{"compound": "NbZrCN", "space_group": "P4/mmm", "system": "-1.5% uniaxial strain along [100]", "method": "MACE-MPA-0 (machine-learned potential)", "strain energy [meV atom⁻¹]": 3.071, "σ_uniaxial (tensile > 0) [GPa]": -5.598}
{"compound": "orthorhombic Pb2ZrTiO6", "space_group": "No. 25", "system": "(010) biaxial strain, ε = +1%", "method": "r2SCAN meta-GGA", "remark": "doubtful: it includes the strain energy of another functional's geometry", "strain energy [meV atom⁻¹]": 4.724}
{"compound": "tetragonal Y2CoGa8", "space_group": "No. 123", "system": "(110) in-plane biaxial strain of +2.4%, no out-of-plane cell relaxation", "method": "MACE-MPA-0 (machine-learned potential)", "strain energy [meV atom⁻¹]": 11.02, "direction-averaged in-plane stress σip (positive for tension) [GPa]": 3.779}
{"compound": "CuPt-ordered InGaSb2", "space_group": "R3m", "system": "+1.5% biaxial strain in the (0001) plane, other dimensions held", "method": "r2SCAN meta-GGA", "strain energy [meV atom⁻¹]": 4.796, "direction-averaged in-plane stress σip (positive for tension) [GPa]": 1.567}
{"compound": "monoclinic InTe", "space_group": "No. 12", "system": "(001) in-plane biaxial strain of -4.5%, no out-of-plane cell relaxation", "method": "PBE+D3(BJ)", "strain energy [meV atom⁻¹]": 46.35, "direction-averaged in-plane stress σip (positive for tension) [GPa]": -6.029}
{"compound": "Ba2SnTiO6", "space_group": "Amm2", "system": "-1% biaxial strain in the (001) plane", "method": "GGA-PBEsol", "strain energy [meV atom⁻¹]": 2.968, "direction-averaged in-plane stress σip (positive for tension) [GPa]": -3.403}
{"compound": "monoclinic Ge3Si3N8", "space_group": "No. 6", "system": "(001) biaxial strain, ε = +1.5%", "method": "MACE-MPA-0+D3(BJ) (machine-learned potential)", "strain energy [meV atom⁻¹]": 6.092, "direction-averaged in-plane stress σip (positive for tension) [GPa]": 5.560}
{"compound": "monoclinic Hf2ZrTiO8", "space_group": "No. 10", "system": "uniaxial [001] strain of +1.5%, laterally clamped", "method": "SevenNet-0+D3(BJ) (machine-learned potential)", "strain energy [meV atom⁻¹]": 2.117, "σ_uniaxial (tensile > 0) [GPa]": 3.701}
{"compound": "W2Se3Te", "system": "sheet, isotropic in-plane strain of +3.2%", "method": "MACE-MPA-0 (machine-learned potential)", "strain energy [meV atom⁻¹]": 28.85, "average in-plane stress σ2D (+ tensile, − compressive) [N/m]": 4.127}
{"compound": "MgAg6Cl8", "space_group": "Fm-3m", "system": "+1.6% biaxial strain in the (110) plane", "method": "GFN1-xTB (tight binding)", "strain energy [meV atom⁻¹]": 1.970, "direction-averaged in-plane stress σip (positive for tension) [GPa]": 0.889}
{"compound": "wurtzite InP", "system": "+3.6% uniaxial strain parallel to [0001]", "method": "GGA-PBEsol", "strain energy [meV atom⁻¹]": 11.43, "σ_uniaxial (tensile > 0) [GPa]": 4.012}
{"compound": "B2 PdIn", "system": "-3% uniaxial strain parallel to [110]", "method": "MACE-MPA-0 (machine-learned potential)", "strain energy [meV atom⁻¹]": 3.037, "σ_uniaxial (tensile > 0) [GPa]": -1.802}
{"compound": "orthorhombic BaPbSn2O6", "space_group": "No. 38", "system": "(001) in-plane biaxial strain of +3%, no out-of-plane cell relaxation", "method": "optB88-vdW", "strain energy [meV atom⁻¹]": 23.14, "direction-averaged in-plane stress σip (positive for tension) [GPa]": 7.755}
{"compound": "monoclinic Hf2Sn2Se3S5", "space_group": "No. 8", "system": "[010]–[100] shear strain: +1.5%", "method": "SevenNet-l3i5+D3(BJ) (machine-learned potential)", "strain energy [meV atom⁻¹]": 0.520, "shearing stress [GPa]": 0.475}
{"compound": "Ba2BiTaO6", "space_group": "I4/m", "system": "+1.2% uniaxial strain along [001]", "method": "PET-OMAD-S (machine-learned potential)", "strain energy [meV atom⁻¹]": 1.454, "σ_uniaxial (tensile > 0) [GPa]": 2.462}
{"compound": "tetragonal Sr2ZrTiO6", "space_group": "No. 87", "system": "+1% uniaxial strain parallel to [001]", "method": "PET-MAD-S 1.6 (machine-learned potential)", "strain energy [meV atom⁻¹]": 1.005, "σ_uniaxial (tensile > 0) [GPa]": 2.523}
{"compound": "CdHg2ZnS4", "space_group": "Amm2", "system": "+3% biaxial strain in the (100) plane", "method": "Stillinger-Weber (force field)", "strain energy [meV atom⁻¹]": 15.75, "direction-averaged in-plane stress σip (positive for tension) [GPa]": 3.482}
{"compound": "rhombohedral ZnSiPAs", "space_group": "No. 160", "system": "(0001) biaxial strain, ε = -2%", "method": "GGA-PBEsol", "remark": "doubtful: it includes the strain energy of another functional's geometry", "strain energy [meV atom⁻¹]": -2.770}
{"compound": "L12 Ni3Fe", "space_group": "No. 221", "system": "(001) biaxial strain, ε = +1%", "method": "EAM (force field)", "strain energy [meV atom⁻¹]": 0.991, "direction-averaged in-plane stress σip (positive for tension) [GPa]": 1.380}
{"compound": "WMoTe4", "system": "sheet, +4% biaxial strain in its plane", "method": "GGA-PBEsol", "strain energy [meV atom⁻¹]": 41.02, "average in-plane stress σ2D (+ tensile, − compressive) [N/m]": 4.322}
{"compound": "Sn5S2Se3", "space_group": "R-3m", "system": "-1% uniaxial strain along [100]", "method": "GGA-PBE", "strain energy [meV atom⁻¹]": 0.483, "σ_uniaxial (tensile > 0) [GPa]": -0.572}
{"compound": "FeCo5Pt6", "space_group": "Cmmm", "system": "-1.5% biaxial strain in the (001) plane", "method": "EAM (force field)", "strain energy [meV atom⁻¹]": 5.479, "direction-averaged in-plane stress σip (positive for tension) [GPa]": -4.502}
{"compound": "monoclinic AlB5N6", "space_group": "No. 8", "system": "(100) in-plane biaxial strain of -3.6%, no out-of-plane cell relaxation", "method": "GFN1-xTB (tight binding)", "strain energy [meV atom⁻¹]": 46.20, "direction-averaged in-plane stress σip (positive for tension) [GPa]": -32.92}
{"compound": "zinc-blende ZnSe", "space_group": "No. 216", "system": "(001) biaxial strain, ε = -1%", "method": "PET-OMat-S+D3(BJ) (machine-learned potential)", "strain energy [meV atom⁻¹]": 1.073, "direction-averaged in-plane stress σip (positive for tension) [GPa]": -0.768}
{"compound": "tetragonal ZrTiSe4", "space_group": "No. 119", "system": "(001) in-plane biaxial strain of +4.5%, no out-of-plane cell relaxation", "method": "DFT-LDA", "strain energy [meV atom⁻¹]": 53.86, "direction-averaged in-plane stress σip (positive for tension) [GPa]": 7.596}
{"compound": "hexagonal BaSrAu10", "space_group": "No. 191", "system": "+0.8% uniaxial strain parallel to [0001]", "method": "WC", "remark": "doubtful: it includes the strain energy of another functional's geometry", "strain energy [meV atom⁻¹]": 0.202}
{"compound": "2H-CuAlO2", "space_group": "P63/mmc", "system": "-1.5% uniaxial strain along [0001]", "method": "rigid-ion Morse (force field)", "strain energy [meV atom⁻¹]": 5.517, "σ_uniaxial (tensile > 0) [GPa]": -12.23}
{"compound": "monoclinic SiO2", "space_group": "No. 15", "system": "(010) biaxial strain, ε = +0.8%", "method": "MACE-MPA-0 (machine-learned potential)", "strain energy [meV atom⁻¹]": 0.566, "direction-averaged in-plane stress σip (positive for tension) [GPa]": 0.707}
{"compound": "BSb", "system": "sheet, isotropic in-plane strain of +3.6%", "method": "PBE+D3(BJ)", "strain energy [meV atom⁻¹]": 56.25, "average in-plane stress σ2D (+ tensile, − compressive) [N/m]": 3.790}
{"compound": "trigonal MoSeTe", "space_group": "No. 164", "system": "(0001) biaxial strain, ε = +1%", "method": "rev-vdW-DF2", "strain energy [meV atom⁻¹]": 2.208, "direction-averaged in-plane stress σip (positive for tension) [GPa]": 1.698}
{"compound": "ZrTiO4", "space_group": "Cmmm", "system": "-1.5% uniaxial strain along [001]", "method": "GGA-PBEsol", "strain energy [meV atom⁻¹]": 3.003, "σ_uniaxial (tensile > 0) [GPa]": -5.445}
{"compound": "TiO2-II", "space_group": "No. 60", "system": "-1% uniaxial strain parallel to [001]", "method": "MACE-MPA-0 (machine-learned potential)", "strain energy [meV atom⁻¹]": 0.787, "σ_uniaxial (tensile > 0) [GPa]": -2.386}